First-principles data

Within r2SCAN molecular dynamics, the recoil ejection of Ru from the surface of initially clean Ru(0001) surface with O at a coverage of 4.0 × 10¹⁴ cm⁻² (outward kick perpendicular to the surface on the Ru atom (9 Ru-Ru plus 1 Ru-O surface bonds, 1.13 Å below the top atom), 0.76 nm² supercell at 0 K, one trajectory after 9.804 eV recoil) is found to have a peak pull-back force F_max(Ru) of 4.05 eV/Å, a displacement of Ru along the outward surface normal at the maximum restoring force of 0.49 Å, an emission angle with respect to the normal at the moment the ruthenium escapes the surface of 18 degrees, a lateral translational energy of Ru upon detachment from the surface of 0.08 eV, a kinetic energy of the substrate when Ru clears the surface of 0.42 eV and a maximum atomic displacement in the slab as the Ru atom clears the surface of 0.21 Å.